DFT results

Within RPBE//r²SCAN+rVV10, the reaction Si3H8(g) + H* → Si2H5* + SiH4(g) (exchange with a surface group; the molecule's Si atom gives one of its own H atoms to the leaving group, and takes the surface's) at a surface Si atom at a step's edge on H-covered Si(001)-2×1 with unrebonded SB steps (4.73 nm² cell) (remark: not checked against measurements) is found to have an E_a (relative to the adsorbed state) of 1.69 eV, an E_TS relative to separated reactants of 1.98 eV, a reverse barrier height with respect to the products in their adsorbed state of 1.48 eV and an overall kinetic barrier for reaction and desorption (largest cumulative climb between any state and a later one) of 1.98 eV.
Within r²SCAN ΔSCF on HSE06 geometries, an O atom (bonded to 2 Si at 1.62 to 1.64 Å with an angle of 137°; 2.7 Å from the defect's centre; 0.6 Å into the amorphous SiO2 from the interface) at interstitial H (charge +1; 1.9 Å into the Si from the interface) in a stack of SiO2 on Si(001) (model 2) (remark: atoms' shifts narrowly missed their lab check; one small model of the interface) is found to have a ΔBE (O 1s, same atom, with defect minus without) of 0.85 eV.
A Zn atom (bonded to 4 O; 3.61 Å from the defect) at an O vacancy holding one H (charge -1; as H on metal; the missing O was bonded to 1 In, 1 Ga and 1 Zn; nearest metals In at 1.8 Å, Zn at 1.9 Å, Ga at 2.1 Å, In at 2.7 Å and In at 3.5 Å) in amorphous InGaZnO4 was studied in LAK on r²SCAN geometries (remark: such values missed their lab check; a learned potential made the glass; it may ionize in a larger cell; metals trap two of the electrons, and in HSE06 such forms are almost never as stable as charge +1), where its ⁶⁷Zn NMR quadrupolar coupling parameter C_Q equals 20.4 MHz.
The reaction Al* + 3 F* + CO(g) → AlF3(CO)(g) at the added Al atom (originally bonded to 5 F) on α-AlF3(01-12) with one added AlF3 unit (1.92 nm² cell) was studied in r²SCAN+rVV10 (remark: not checked against measurements), where its overall energy of reaction per atom etched equals 2.77 eV.
Within RPBE//r²SCAN+rVV10, the ligand transfer O* + NbF5 → O-NbF4* + F*, which hands F to a top Cu atom (originally bonded to 3 O) on clean (111) surface of CuO (lateral cell area of 1.39 nm²) (remark: not checked against measurements; its electronic state is in doubt; r2SCAN+rVV10 distorts this crystal's cell) is found to have an adsorption energy E_ads prior to reaction, with negative values for exothermic adsorption of -0.59 eV and a product energy with respect to the separated reactants of -0.14 eV.
Within r²SCAN+rVV10, HfO₂, tetragonal, S.G. P42/nmc, cation sites 12.5% Y and 12.5% Nb (zero pressure, one Hf₂₄Y₄Nb₄O₆₄ SQS) is found to have an effective coordination number of yttrium of 7.8, a mean interatomic distance from Y to its bonded neighbors of 2.313 Å, an effective coordination number of hafnium of 6.7, a mean interatomic distance from Hf to its bonded neighbors of 2.140 Å, an effective coordination number of niobium of 4.4 and a mean interatomic distance from Nb to its bonded neighbors of 1.919 Å.
Within scalar-relativistic PBE0, an isolated pair of neutral Rh and Ag atoms (lowest electronic state found, relative to the separate atoms) (remark: not checked against measurements) is found to have an interaction potential at an internuclear distance of 0.35 Å of 8359.9 eV, an interaction potential at an internuclear distance of 0.4 Å of 5727.3 eV, an interaction potential at an internuclear distance of 0.45 Å of 4093.6 eV, an interaction potential at an internuclear distance of 0.5 Å of 3025.6 eV, an interaction potential at an internuclear distance of 0.6 Å of 1726.5 eV and an interaction potential at an internuclear distance of 0.7 Å of 991.7 eV.
gaseous Cu(acac)(CNMe) (name: (acetylacetonato)(methyl isocyanide)copper) was studied in ωB97M-V//ωB97X-D3(BJ) (remark: not checked against measurements; the ion is at best metastable; a dipole-bound anion wouldn't show in this basis), where its adiabatic electron affinity (EA_a) equals -0.02 eV.
MoOCl2 adsorbed on Mo/Si-terminated tetragonal MoSi2(110) was studied in detailed balance with unit sticking on r²SCAN+rVV10//rev-vdW-DF2 (remark: the same calculation in rev-vdW-DF2 missed its lab check on binding energies), where its log10 of the rate constant for desorption in s⁻¹ at 200 °C equals -28.4, its log10 of the rate constant for desorption in s⁻¹ at 300 °C equals -20.0 and its log10 of the rate constant for desorption in s⁻¹ at 400 °C equals -14.2.
the dissociation of adsorbed AlF₃ into adsorbed AlF₂ and F on Mo(111) was studied in rev-vdW-DF2 (remark: this method puts whole depositions too far uphill), where its ΔE_r (each adsorbed species calculated separately) equals 0.57 eV.
An ordered alloy with Be on 1 of 8 Ga sites in GaN in P63mc (wurtzite structure, neutral Ga7BeN8 cell of symmetry P3m1, in tension along [0001], other stresses relaxed) was studied in r²SCAN, where its d_min(Be–N) at peak stress (neighbor pairs of the unstrained lattice) equals 1.79 Å, its d_max(Be–N) at peak stress over pairs that are neighbors at zero strain equals 2.22 Å, its d_min(Ga–N) at peak stress (neighbor pairs of the unstrained lattice) equals 1.93 Å and its d_max(Ga–N) at peak stress over pairs that are neighbors at zero strain equals 2.06 Å.
Within RPBE//rev-vdW-DF2, the reaction CoCp(CO)2* + O* → CoCp(CO)* + CO2* on Co(0001) (remark: only an estimate, as no saddle converged) is found to have an E_a relative to separately adsorbed reactants of 0.63 eV.
the reaction cyclo[C(CH3)(O)CHCHCHCH]* → CH3C(O)CHCHCHCH* on Ir(211) was studied in optB88-vdW//rev-vdW-DF2 (remark: the same calculation in rev-vdW-DF2 missed its lab check), where its activation energy from the adsorbed reactant equals 1.06 eV.
Within harmonic transition-state theory on rev-vdW-DF2, the reaction Al(N(CH3)2)(Me-amd)* → Al(N(CH3)2)* + Me-amd* on Al/Ir-terminated IrAl(110) (Me-amd: N,N'-dimethylacetamidinate) (remark: this method missed its lab check on barriers; DFT didn't follow the whole path) is found to have a log10 of the forward rate constant in s⁻¹ at 200 °C of 2.2, a log10 of the forward rate constant in s⁻¹ at 300 °C of 3.9, a log10 of the forward rate constant in s⁻¹ at 400 °C of 5.1 and a log10 of the site-normalized backward rate constant in s⁻¹ at unit coverages, 300 °C of 8.2.
The reaction [C2H3O2]* + Mo(MeCp)(CO)2(NO) → [C2H3O2]Mo(MeCp)(CO)(NO)* + CO (Mo(MeCp)(CO)2(NO) = dicarbonyl(methylcyclopentadienyl)(nitrosyl)molybdenum) at a full inhibitor layer of acetic acid (bound by AcOH + OH* → C2H3O2* + H2O; 5.4 per nm²), less one molecule per cell, on amorphous Al₂O₃ film surface with an areal OH density of 7.2/nm² (1.11 nm² periodic slab, gas held at 10 Pa) was studied in transition-state theory on rev-vdW-DF2//r²SCAN+rVV10 (remark: not checked against measurements; an unconfirmed saddle; one patch of a glass that a learned potential made; the reference layer relaxed to a lower form; the slab has a lower form; with estimated vibrations), where its activation energy for reaction out of the adsorbed state from the Arrhenius equation at 250 °C equals 1.85 eV, its lg(k/s⁻¹) for the reaction starting from the adsorbed state, 250 °C equals -4.9, its lg(k_rev/s⁻¹), T = 250 °C equals 7.6 and its log10 of the probability of reaction per gas-surface collision at 250 °C equals -16.4.
Within PBE0-D3(BJ)//ωB97X-D3(BJ), gaseous SnMeEt (name: ethyl(methyl)tin) (remark: not checked against measurements) is found to have an IE_v of 7.72 eV, a first adiabatic ionization energy of 7.38 eV, a vertical first electron affinity of 0.73 eV, an adiabatic electron affinity (EA_a) of 0.82 eV and an anion VDE of 0.85 eV.